[HSE06] Li2MnSiSe4 (I-42m), +2.25% biaxial strain in the (001) plane, other dimensions held: magnetization M = 0.62 Bohr magnetons per atom
[PBEsol] TiFe2Zn (P4/mmm), on the lattice of TiFe2Cd (remark: doubtful): magnetization M = 0.65 Bohr magnetons per atom
[PBEsol+SOC] CoPt2Cu2 (#164), under uniaxial strain of +2.4% in the [0001] direction: magnetization M = 0.42 Bohr magnetons per atom
[LDA (VWN)] RbPrSe2 (#166): magnetization M = 0.50 Bohr magnetons per atom
[PBEsol] Co3Zn2B2 (Cmmm): magnetization M = 0.17 Bohr magnetons per atom
[PBEsol] Fe5PtCoNi3 (P4mm): magnetization M = 1.69 Bohr magnetons per atom
[r2SCAN] Zr4TiCrN6 (#12): magnetization M = 0.17 Bohr magnetons per atom
[PBEsol] LiNi5 (#155), alternating spin-up and spin-down (10-10) planes: magnetization M = 0.00 Bohr magnetons per atom
[PBE+U] RbK2Co3F9 (#1): magnetization M = 0.40 Bohr magnetons per atom
[LDA+U+SOC] SrMnO3 (#167) (remark: not the ground state): magnetization M = 0.61 Bohr magnetons per atom
[HSEsol] MnFe2PdNi2 (#99) (remark: doubtful: it relaxed to a cell whose proportions differ from the given one's by over 8%): magnetization M = 2.15 Bohr magnetons per atom
[rMGGAC] WCr2PtC (P4/mmm), +1% biaxial strain in the (001) plane: magnetization M = 0.00 Bohr magnetons per atom